## ScIBr in P2<sub>1</sub>/m, substitutional S impurity at the Br site, 1 in 8
r²SCAN+D3(BJ)+SOC results
N(E) within ~0.4 eV of E<sub>F</sub>: 0.676 states/eV per atom

## Ti<sub>6</sub>PdSn in Pm-3, substitutional Zr impurity at the Ti site, 1 in 24
SG4 results
N(E) within ~0.4 eV of E<sub>F</sub>: 1.250 states/eV per atom

## YNiZnSi<sub>2</sub> in I-4m2, neutral Ni vacancy, 25-atom cell
r²SCAN results
N(E) within ~0.4 eV of E<sub>F</sub>: 0.245 states/eV per atom

## AuCu<sub>2</sub>Ag in P4/mmm
HSE06 results
theoretical electronic band gap: 0.00 eV

## SiO<sub>2</sub> in P2<sub>1</sub>2<sub>1</sub>2<sub>1</sub>, substitutional Li impurity at the Si site (site 1 of 2), 1 in 8
r²SCAN results
net spin magnetisation per cell: 3 μ_B
largest atomic spin magnetic moment: 0.691 μ_B

## HfTe<sub>2</sub>Se in Pm
rVV10 results
N(E) within ~0.4 eV of E<sub>F</sub>: 0.285 states/eV per atom
shear modulus (VRH average): 15.93 GPa
polycrystalline Young's modulus (Hill): 41.27 GPa
highest Γ-point phonon frequency of the simulation cell: 210.6 cm^-1
HfTe<sub>3</sub>–HfSe<sub>3</sub> mixing energy (P-1 endmembers as reference): 15.28 meV/atom
VRH Poisson's ratio: 0.296

## PbVAsO<sub>6</sub> in P312, (11-20) face, 7.5 Å film
r²SCAN results
electron affinity (EA): 5.14 eV

## cubic perovskite SrSiO<sub>3</sub>, neutral antisite Sr on the Si sublattice, 40-atom cell
r²SCAN results
mean outward NN displacement Δr around the defect: 0.269 Å
largest host-atom relaxation distance: 0.269 Å

## HfPt<sub>5</sub>Al in P4/mmm, substitutional Ni impurity at the Pt site (11-fold site), 1 in 20
HSE06 results
N(E) within ~0.4 eV of E<sub>F</sub>: 0.244 states/eV per atom

## InBi in P4/nmm
r²SCAN+rVV10 results
N(E) within ~0.4 eV of E<sub>F</sub>: 0.276 states/eV per atom

## Zr<sub>4</sub>CN<sub>3</sub> in P4/mmm
HSE06 results
N(E) within ~0.4 eV of E<sub>F</sub>: 0.247 states/eV per atom

## MgZn3SeTe3 in Cm, neutral Mg interstitial, 32-atom cell, from the pure elements
PBEsol results
formation energy E<sub>f</sub>: 0.36 eV

## Cu<sub>2</sub>SiSe<sub>3</sub> in Cmc2<sub>1</sub>, substitutional Bi impurity at the Si site, 1 in 6
r²SCAN+D4 results
remark: doubtful: it includes the strain energy of another functional's geometry
substitutional energy: 1.26 eV

## MgPt<sub>3</sub>O<sub>6</sub> in Cmmm, substitutional Li impurity at the Mg site, 1 in 4
r²SCAN+rVV10 results
substitutional energy: 2.39 eV

## bcc Fe in Im-3m, substitutional Li, 1 in 32
PBEsol results
substitutional energy: 1.10 eV

## LaAg4Al2, (100) film, about 10 Å thick (on the ordered crystal's own axes), with Au for the outermost Ag
r²SCAN results
theoretical electronic band gap: 0.00 eV

## MnS<sub>6</sub>F<sub>2</sub> in C2/m
LDA results
remark: not the ground state
net spin moment: 0.56 μB/atom

## Hf<sub>2</sub>VS<sub>4</sub>Te<sub>2</sub> in C2/m, two-dimensional structure, 1 layer
rVV10 results
energy of cleavage: 0.32 J m⁻²

## HfZrCGe in P-6m2, substitutional W impurity at the Zr site, 1 in 8
GAM results
N(E) within ~0.4 eV of E<sub>F</sub>: 0.326 states/eV per atom

## NbCo<sub>3</sub> in Pmmn
PBEsol results
unit-cell parameter a: 4.077 Å
lattice constant b: 5.104 Å
c lattice constant: 4.501 Å
density: 9.563 g/cm³
average nearest-neighbor distance ⟨d<sub>NN</sub>⟩: 2.480 Å
separation of the closest pair of atoms: 2.454 Å

## ZrTi<sub>4</sub>Mn in C2/m, (1 1 0) face, 7.8 Å film
PBEsol results
remark: doubtful: the cells may differ in a second way, such as a distortion that only some of them made, so their differences needn't come from the stated change
N(E) within ~0.2 eV of E<sub>F</sub>: 1.442 states/eV per atom

## Cu<sub>2</sub>CdGeTe<sub>4</sub> in I-42m, substitutional Re impurity at the Cu site, 1 in 8
r²SCAN results
theoretical electronic gap between occupied and empty levels: 0.000 eV

## Mg<sub>2</sub>Ir<sub>3</sub>Zn<sub>3</sub> in Amm2, (0 1 0) face, 17.8 Å film
r²SCAN results
average nearest-neighbor distance ⟨d<sub>NN</sub>⟩: 2.580 Å
film thickness measured between the outermost atomic centers: 15.74 Å
separation of the closest pair of atoms: 2.505 Å

## Cd<sub>2</sub>Pb<sub>4</sub>Sn<sub>6</sub>Te<sub>10</sub>SeS in P1
r²SCAN results
remark: doubtful: it includes the strain energy of another functional's geometry
CdPb<sub>2</sub>Sn<sub>3</sub>Te<sub>5</sub>Se–CdPb<sub>2</sub>Sn<sub>3</sub>Te<sub>5</sub>S mixing energy (Cm endmembers as reference): 0.183 meV/atom